Relaxed structures from a DFT study of an Al vacancy near the interface of pseudomorphic Al0.5Ga0.5N on GaN(0001)

They can include metastable forms and reference structures, such as a clean host or a free molecule. Learned potentials proposed many of the starting structures, and made any amorphous part.

A periodic cell (Al79Ga240N320, net moment 3 μB), relaxed in HSE06:
639
Lattice="12.7344 11.0283 0 -12.7344 11.0283 0 0 0 25.6158" pbc="T T T"
N 0.001 1.839 0.726
N -4.778 4.594 0.682
N -1.591 4.596 0.727
N 1.589 4.594 0.682
N 4.777 4.596 0.725
N -6.37 7.351 0.682
N -3.183 7.353 0.726
N -0.003 7.351 0.682
N 3.185 7.354 0.726
N 6.365 7.351 0.68
N -11.141 10.111 0.726
N -7.962 10.108 0.682
N -4.774 10.111 0.726
N -1.595 10.108 0.681
N 1.593 10.111 0.726
N 4.772 10.109 0.681
N 7.96 10.111 0.726
N 11.14 10.109 0.681
N -9.554 12.865 0.682
N -6.366 12.868 0.725
N -3.186 12.866 0.68
N 0.001 12.868 0.726
N 3.181 12.865 0.682
N 6.368 12.868 0.726
N 9.548 12.866 0.682
N -4.778 15.623 0.68
N -1.591 15.625 0.725
N 1.589 15.622 0.681
N 4.777 15.625 0.726
N -3.183 18.382 0.725
N -0.003 18.38 0.681
N 3.185 18.382 0.726
Ga -3.189 3.674 1.335
Ga 0.004 3.679 1.348
Ga 3.178 3.674 1.333
Ga -4.781 6.43 1.335
Ga -1.588 6.436 1.348
Ga 1.586 6.431 1.334
Ga 4.78 6.436 1.347
Ga -9.547 9.193 1.348
Ga -6.373 9.187 1.334
Ga -3.179 9.193 1.347
Ga -0.006 9.188 1.334
Ga 3.188 9.194 1.347
Ga 6.361 9.188 1.333
Ga 9.555 9.193 1.347
Ga -7.965 11.945 1.333
Ga -1.598 11.945 1.333
Ga 4.77 11.945 1.334
Ga 11.137 11.945 1.334
Ga -11.138 11.95 1.348
Ga -4.771 11.951 1.347
Ga 1.596 11.95 1.347
Ga 7.963 11.951 1.347
Ga -6.363 14.708 1.346
Ga -3.189 14.702 1.333
Ga 0.004 14.708 1.347
Ga 3.178 14.702 1.334
Ga 6.371 14.708 1.348
Ga -4.781 17.459 1.333
Ga -1.588 17.465 1.346
Ga 1.586 17.459 1.334
Ga 4.78 17.465 1.348
Ga -0.006 20.216 1.334
N -3.186 3.675 3.296
N 0.001 3.678 3.303
N 3.181 3.676 3.295
N -4.778 6.432 3.295
N -1.591 6.434 3.304
N 1.589 6.432 3.295
N 4.776 6.435 3.303
N -9.55 9.192 3.303
N -6.37 9.189 3.295
N -3.182 9.191 3.303
N -0.003 9.189 3.295
N 3.185 9.192 3.303
N 6.364 9.19 3.294
N 9.552 9.192 3.302
N -11.141 11.949 3.303
N -7.961 11.947 3.295
N -4.774 11.949 3.303
N -1.594 11.946 3.294
N 1.593 11.949 3.303
N 4.773 11.947 3.295
N 7.96 11.949 3.303
N 11.14 11.947 3.295
N -6.366 14.706 3.302
N -3.186 14.704 3.294
N 0.001 14.706 3.302
N 3.181 14.704 3.295
N 6.368 14.706 3.304
N -4.778 17.461 3.294
N -1.591 17.463 3.302
N 1.59 17.461 3.294
N 4.777 17.463 3.303
N -0.002 20.218 3.294
Ga -0.002 1.838 3.931
Ga -4.775 4.596 3.934
Ga -1.594 4.595 3.931
Ga 1.592 4.596 3.933
Ga 4.774 4.595 3.929
Ga -6.367 7.353 3.934
Ga -3.185 7.352 3.931
Ga 0 7.353 3.934
Ga 3.181 7.352 3.929
Ga 6.367 7.353 3.933
Ga -11.144 10.109 3.93
Ga -7.959 10.11 3.933
Ga -4.777 10.108 3.929
Ga -1.592 10.11 3.933
Ga 1.59 10.109 3.93
Ga 4.775 10.11 3.933
Ga 7.957 10.11 3.929
Ga 11.143 10.111 3.933
Ga -9.551 12.867 3.933
Ga -6.369 12.866 3.929
Ga -3.183 12.867 3.933
Ga -0.002 12.866 3.929
Ga 3.184 12.867 3.934
Ga 6.365 12.866 3.931
Ga 9.551 12.867 3.934
Ga -4.775 15.624 3.933
Ga -1.593 15.623 3.929
Ga 1.592 15.624 3.933
Ga 4.774 15.623 3.931
Ga -3.185 18.381 3.929
Ga 0.001 18.382 3.932
Ga 3.182 18.38 3.93
N -0.001 1.838 5.89
N -4.776 4.595 5.892
N -1.593 4.595 5.89
N 1.591 4.596 5.891
N 4.774 4.595 5.889
N -6.368 7.352 5.892
N -3.185 7.352 5.89
N -0.001 7.352 5.892
N 3.181 7.353 5.888
N 6.367 7.353 5.891
N -11.143 10.11 5.89
N -7.959 10.11 5.891
N -4.777 10.108 5.888
N -1.592 10.109 5.891
N 1.59 10.11 5.89
N 4.774 10.11 5.891
N 7.958 10.11 5.888
N 11.143 10.11 5.891
N -9.551 12.867 5.891
N -6.369 12.867 5.889
N -3.184 12.867 5.891
N -0.001 12.866 5.888
N 3.183 12.867 5.892
N 6.366 12.866 5.89
N 9.55 12.867 5.892
N -4.776 15.624 5.891
N -1.592 15.623 5.888
N 1.592 15.624 5.891
N 4.774 15.623 5.89
N -3.185 18.381 5.889
N 0.001 18.382 5.89
N 3.183 18.381 5.89
Ga -3.184 3.676 6.525
Ga -0.001 3.676 6.524
Ga 3.183 3.676 6.523
Ga -4.776 6.433 6.524
Ga -1.593 6.433 6.524
Ga 1.591 6.434 6.524
Ga 4.773 6.434 6.52
Ga -9.552 9.19 6.524
Ga -6.368 9.19 6.524
Ga -3.185 9.19 6.524
Ga -0.001 9.19 6.524
Ga 3.182 9.191 6.524
Ga 6.367 9.192 6.522
Ga 9.55 9.192 6.522
Ga -11.143 11.948 6.524
Ga -7.96 11.947 6.523
Ga -4.777 11.946 6.52
Ga -1.591 11.947 6.522
Ga 1.59 11.947 6.524
Ga 4.775 11.948 6.524
Ga 7.958 11.948 6.524
Ga 11.142 11.948 6.524
Ga -6.368 14.705 6.523
Ga -3.184 14.705 6.522
Ga 0 14.704 6.521
Ga 3.183 14.705 6.524
Ga 6.366 14.704 6.524
Ga -4.776 17.463 6.522
Ga -1.591 17.463 6.519
Ga 1.592 17.462 6.523
Ga 4.774 17.461 6.524
Ga 0 20.22 6.524
N -3.184 3.676 8.482
N -0.001 3.676 8.484
N 3.182 3.676 8.48
N -4.776 6.433 8.482
N -1.593 6.433 8.484
N 1.591 6.434 8.482
N 4.772 6.435 8.479
N -9.552 9.19 8.484
N -6.368 9.19 8.482
N -3.185 9.189 8.484
N -0.001 9.19 8.482
N 3.182 9.191 8.484
N 6.366 9.193 8.479
N 9.55 9.194 8.481
N -11.143 11.948 8.485
N -7.96 11.947 8.48
N -4.777 11.944 8.479
N -1.591 11.946 8.479
N 1.59 11.948 8.484
N 4.774 11.948 8.482
N 7.958 11.947 8.485
N 11.143 11.949 8.482
N -6.368 14.705 8.485
N -3.183 14.705 8.481
N 0.001 14.703 8.481
N 3.183 14.705 8.481
N 6.366 14.704 8.484
N -4.776 17.463 8.481
N -1.59 17.464 8.477
N 1.592 17.462 8.481
N 4.775 17.461 8.484
N 0 20.22 8.481
Ga -0.001 1.838 9.118
Ga -4.775 4.595 9.115
Ga -1.594 4.594 9.117
Ga 1.592 4.596 9.115
Ga 4.771 4.597 9.112
Ga -6.367 7.352 9.115
Ga -3.186 7.351 9.117
Ga -0.001 7.352 9.115
Ga 3.18 7.353 9.117
Ga 6.364 7.356 9.108
Ga -11.144 10.11 9.118
Ga -7.958 10.11 9.115
Ga -4.777 10.107 9.117
Ga -1.592 10.109 9.114
Ga 1.589 10.109 9.118
Ga 4.774 10.111 9.114
Ga 7.957 10.109 9.118
Ga 11.144 10.111 9.114
Ga -9.549 12.868 9.117
Ga -6.368 12.862 9.112
Ga -3.183 12.863 9.108
Ga -0.003 12.866 9.118
Ga 3.183 12.867 9.115
Ga 6.365 12.866 9.118
Ga 9.551 12.867 9.115
Ga -4.774 15.625 9.109
Ga -1.589 15.626 9.109
Ga 1.593 15.625 9.114
Ga 4.774 15.623 9.117
Ga -3.181 18.383 9.109
Ga 0.002 18.383 9.114
Ga 3.182 18.38 9.117
N -0.002 1.837 11.078
N -4.774 4.595 11.072
N -1.596 4.593 11.078
N 1.593 4.597 11.072
N 4.771 4.599 11.07
N -3.188 7.349 11.078
N -6.366 7.352 11.072
N 0 7.352 11.072
N 3.178 7.353 11.078
N 6.362 7.356 11.061
N -11.144 10.11 11.078
N -7.957 10.11 11.072
N -4.779 10.105 11.078
N -1.591 10.108 11.071
N 1.586 10.109 11.078
N 4.774 10.112 11.072
N 7.955 10.106 11.079
N 11.146 10.113 11.071
N -9.546 12.87 11.075
N -6.366 12.861 11.07
N -3.184 12.861 11.061
N -0.006 12.866 11.079
N 3.183 12.868 11.072
N 6.363 12.864 11.078
N 9.552 12.867 11.073
N -4.77 15.627 11.08
N -1.589 15.628 11.065
N 1.594 15.626 11.071
N 4.773 15.622 11.078
N -3.179 18.382 11.065
N 0.005 18.384 11.071
N 3.182 18.379 11.077
Ga -3.187 3.674 11.715
Ga 0.001 3.678 11.704
Ga 3.183 3.678 11.718
Ga -4.779 6.43 11.715
Ga -1.592 6.433 11.704
Ga 1.587 6.432 11.715
Ga 4.775 6.437 11.702
Ga -9.549 9.191 11.704
Ga -6.371 9.187 11.715
Ga -3.183 9.188 11.704
Ga -0.004 9.187 11.715
Ga 3.182 9.194 11.704
Ga 6.361 9.189 11.716
Ga 9.554 9.192 11.704
Ga -7.959 11.946 11.718
Ga -4.773 11.946 11.702
Ga -1.597 11.944 11.715
Ga 1.591 11.95 11.705
Ga 4.77 11.948 11.715
Ga 7.96 11.948 11.705
Ga 11.141 11.947 11.715
Ga -11.139 11.95 11.706
Ga -6.359 14.71 11.685
Ga -3.185 14.704 11.694
Ga 0.001 14.708 11.704
Ga 3.181 14.704 11.715
Ga 6.368 14.705 11.704
Ga -4.777 17.462 11.693
Ga -1.588 17.465 11.699
Ga 1.59 17.461 11.714
Ga 4.777 17.461 11.704
Ga -0.001 20.22 11.715
N -2.975 14.548 13.607
N -6.552 14.598 13.597
N -4.807 17.723 13.607
N -3.217 3.659 13.683
N 0.024 3.695 13.659
N 3.132 3.661 13.685
N -4.807 6.413 13.684
N -1.564 6.448 13.66
N 1.556 6.416 13.684
N 4.792 6.46 13.661
N -9.523 9.202 13.659
N -6.4 9.165 13.684
N -3.153 9.2 13.661
N -0.028 9.165 13.683
N 3.208 9.213 13.661
N 6.319 9.199 13.684
N 9.592 9.231 13.659
N -7.998 11.91 13.685
N -4.745 11.948 13.661
N -1.61 11.903 13.684
N 4.74 11.939 13.683
N 11.115 11.938 13.683
N -11.112 11.966 13.661
N 1.622 11.966 13.66
N 7.988 11.968 13.66
N 0.053 14.722 13.659
N 3.159 14.689 13.683
N 6.398 14.722 13.659
N 1.565 17.445 13.683
N -1.55 17.487 13.657
N 4.806 17.477 13.66
N -0.027 20.206 13.684
Ga 0.004 1.843 14.279
Al -4.778 4.593 14.265
Ga -1.594 4.595 14.279
Al 1.578 4.596 14.267
Ga 4.743 4.624 14.301
Al -6.369 7.346 14.266
Ga -3.183 7.347 14.279
Al -0.005 7.348 14.266
Ga 3.171 7.362 14.281
Al 6.317 7.386 14.287
Ga -11.138 10.113 14.279
Al -7.965 10.096 14.267
Ga -4.775 10.094 14.281
Al -1.589 10.091 14.267
Ga 1.589 10.113 14.279
Al 4.761 10.124 14.267
Ga 7.96 10.113 14.277
Al 11.149 10.121 14.266
Ga -6.359 12.824 14.301
Al -3.181 12.808 14.287
Al -9.551 12.866 14.265
Ga 0.001 12.867 14.277
Al 3.179 12.87 14.265
Ga 6.368 12.869 14.278
Al 9.549 12.867 14.265
Ga -1.553 15.649 14.294
Al 1.603 15.625 14.266
Ga 4.781 15.624 14.279
Ga -3.143 18.405 14.294
Al 0.009 18.387 14.265
Ga 3.187 18.38 14.279
N 0.028 1.856 16.238
N -4.809 4.575 16.162
N -1.567 4.611 16.238
N 1.552 4.578 16.164
N 4.788 4.616 16.246
N -6.401 7.331 16.163
N -0.035 7.332 16.163
N 6.321 7.343 16.17
N -3.157 7.366 16.238
N 3.207 7.371 16.24
N -11.113 10.126 16.238
N -7.994 10.084 16.163
N -4.748 10.121 16.24
N -1.625 10.084 16.164
N 1.617 10.127 16.238
N 4.737 10.096 16.164
N 7.986 10.127 16.237
N 11.113 10.095 16.163
N -9.585 12.847 16.163
N -3.216 12.832 16.17
N 3.148 12.85 16.162
N 9.517 12.848 16.162
N -6.344 12.868 16.246
N 0.027 12.883 16.237
N 6.394 12.883 16.237
N -1.553 15.645 16.241
N 1.563 15.606 16.163
N 4.804 15.64 16.238
N -3.146 18.406 16.241
N -0.031 18.363 16.162
N 3.212 18.395 16.238
N -4.812 15.603 16.348
Ga -3.195 3.67 16.807
Al 0.001 3.679 16.804
Ga 3.162 3.669 16.81
Ga -4.786 6.426 16.807
Al -1.589 6.435 16.803
Ga 1.579 6.428 16.809
Al 4.774 6.439 16.813
Al -9.548 9.19 16.803
Ga -6.378 9.181 16.808
Al -3.18 9.189 16.804
Ga -0.01 9.182 16.808
Al 3.185 9.196 16.804
Ga 6.353 9.195 16.811
Al 9.557 9.201 16.804
Ga -7.976 11.933 16.81
Al -4.772 11.944 16.813
Ga -1.596 11.934 16.811
Ga 4.763 11.946 16.808
Ga 11.133 11.945 16.807
Al -11.139 11.95 16.802
Al 1.595 11.951 16.802
Al 7.963 11.952 16.801
Al -6.389 14.693 16.795
Ga -3.179 14.69 16.787
Al 0.011 14.706 16.804
Ga 3.175 14.7 16.808
Al 6.372 14.707 16.802
Ga -4.786 17.474 16.787
Al -1.584 17.467 16.809
Ga 1.583 17.456 16.808
Al 4.78 17.463 16.803
Ga -0.009 20.215 16.807
N 0.031 3.696 18.698
N -1.559 6.452 18.698
N 4.805 6.454 18.703
N -9.519 9.208 18.698
N -3.151 9.208 18.698
N 3.216 9.211 18.698
N 9.585 9.214 18.697
N -11.111 11.966 18.697
N -4.743 11.964 18.703
N 1.625 11.967 18.697
N 7.992 11.968 18.696
N -6.348 14.716 18.699
N 0.036 14.723 18.698
N 6.4 14.724 18.697
N -1.557 17.482 18.701
N 4.808 17.48 18.697
N -3.217 3.658 18.766
N 3.146 3.657 18.768
N -4.808 6.414 18.766
N 1.558 6.415 18.768
N -6.401 9.17 18.767
N -0.032 9.171 18.767
N 6.333 9.177 18.768
N -7.995 11.925 18.768
N -1.622 11.925 18.768
N 4.742 11.931 18.767
N 11.11 11.931 18.766
N -3.207 14.68 18.764
N 3.152 14.687 18.767
N 1.559 17.443 18.767
N -4.808 17.455 18.764
N -0.033 20.201 18.766
Ga 0.007 1.843 19.336
Al -4.782 4.591 19.335
Ga -1.586 4.6 19.337
Al 1.582 4.592 19.337
Ga 4.777 4.599 19.338
Al -6.374 7.348 19.336
Al -0.008 7.348 19.336
Ga -3.177 7.356 19.337
Ga 3.188 7.359 19.339
Al 6.36 7.352 19.335
Ga -11.136 10.114 19.336
Al -7.967 10.103 19.337
Ga -4.768 10.111 19.339
Al -1.598 10.104 19.337
Ga 1.598 10.115 19.336
Al 4.767 10.108 19.336
Ga 7.966 10.116 19.336
Al 11.136 10.107 19.335
Al -9.559 12.862 19.337
Ga -6.363 12.867 19.338
Al -3.188 12.861 19.335
Ga 0.008 12.871 19.337
Al 3.176 12.864 19.335
Ga 6.374 12.872 19.336
Al 9.544 12.863 19.335
Al -4.783 15.62 19.309
Ga -1.584 15.627 19.335
Al 1.586 15.62 19.336
Ga 4.783 15.628 19.336
Ga -3.177 18.388 19.335
Al -0.006 18.378 19.336
Ga 3.191 18.384 19.337
N -4.811 4.575 21.228
N 1.555 4.575 21.229
N -6.403 7.331 21.228
N -0.037 7.332 21.228
N 6.33 7.334 21.227
N -7.995 10.088 21.229
N -1.628 10.088 21.229
N 4.739 10.09 21.228
N 11.107 10.09 21.228
N -9.587 12.846 21.229
N -3.219 12.845 21.227
N 3.147 12.847 21.228
N 9.515 12.846 21.227
N -4.812 15.603 21.213
N 1.556 15.604 21.228
N -0.035 18.361 21.228
N 0.029 1.856 21.297
N -1.563 4.613 21.297
N 4.803 4.613 21.298
N -3.154 7.369 21.297
N 3.211 7.371 21.299
N -11.113 10.127 21.297
N -4.746 10.125 21.299
N 1.621 10.127 21.297
N 7.988 10.128 21.297
N -6.339 12.882 21.298
N 0.03 12.884 21.297
N 6.397 12.884 21.297
N -1.562 15.641 21.297
N 4.805 15.641 21.297
N -3.154 18.399 21.296
N 3.213 18.398 21.297
Ga -3.195 3.67 21.865
Al 0.004 3.679 21.867
Ga 3.172 3.67 21.866
Ga -4.787 6.427 21.866
Al -1.588 6.436 21.867
Ga 1.58 6.428 21.866
Al 4.779 6.437 21.866
Al -9.547 9.193 21.867
Ga -6.378 9.184 21.866
Al -3.179 9.193 21.867
Ga -0.011 9.184 21.866
Al 3.187 9.194 21.867
Ga 6.356 9.185 21.865
Al 9.555 9.194 21.866
Ga -7.971 11.941 21.866
Al -4.771 11.95 21.866
Ga -1.603 11.942 21.865
Ga 4.764 11.942 21.865
Ga 11.131 11.942 21.865
Al -11.139 11.95 21.867
Al 1.596 11.951 21.867
Al 7.963 11.951 21.866
Al -6.361 14.709 21.861
Ga -3.197 14.7 21.858
Al 0.004 14.708 21.866
Ga 3.173 14.699 21.865
Al 6.372 14.708 21.867
Ga -4.786 17.453 21.858
Al -1.587 17.465 21.865
Ga 1.581 17.456 21.866
Al 4.78 17.464 21.867
Ga -0.011 20.213 21.865
N -3.218 3.657 23.824
N 0.034 3.697 23.762
N 3.149 3.657 23.824
N -4.81 6.414 23.824
N 1.557 6.414 23.824
N -1.558 6.454 23.762
N 4.809 6.454 23.761
N -9.517 9.211 23.762
N -6.402 9.171 23.824
N -3.149 9.21 23.762
N -0.035 9.171 23.824
N 3.218 9.211 23.762
N 6.333 9.171 23.823
N 9.585 9.211 23.761
N -7.994 11.928 23.824
N -1.626 11.928 23.823
N 4.741 11.928 23.824
N 11.108 11.928 23.823
N -11.108 11.968 23.762
N -4.741 11.967 23.761
N 1.626 11.968 23.762
N 7.993 11.968 23.761
N -6.332 14.725 23.758
N -3.219 14.686 23.82
N 0.034 14.725 23.761
N 3.149 14.685 23.824
N 6.402 14.725 23.762
N -4.81 17.442 23.82
N 1.557 17.442 23.824
N -1.557 17.482 23.76
N 4.81 17.482 23.762
N -0.035 20.199 23.824
Ga 0.004 1.841 24.39
Al -4.78 4.593 24.399
Ga -1.587 4.598 24.39
Al 1.587 4.593 24.399
Ga 4.781 4.598 24.388
Al -6.372 7.35 24.399
Ga -3.179 7.355 24.39
Al -0.005 7.35 24.399
Ga 3.188 7.356 24.39
Al 6.363 7.35 24.396
Ga -11.138 10.113 24.39
Al -7.963 10.107 24.399
Ga -4.771 10.113 24.39
Al -1.596 10.107 24.398
Ga 1.596 10.113 24.39
Al 4.771 10.108 24.398
Ga 7.964 10.113 24.389
Al 11.138 10.108 24.398
Al -9.555 12.864 24.399
Ga -6.362 12.871 24.388
Al -3.188 12.865 24.396
Ga 0.004 12.87 24.39
Al 3.179 12.865 24.399
Ga 6.372 12.87 24.39
Al 9.546 12.865 24.399
Al -4.78 15.622 24.396
Ga -1.588 15.627 24.387
Al 1.587 15.622 24.398
Ga 4.78 15.627 24.39
Ga -3.18 18.383 24.387
Al -0.005 18.379 24.398
Ga 3.188 18.384 24.39
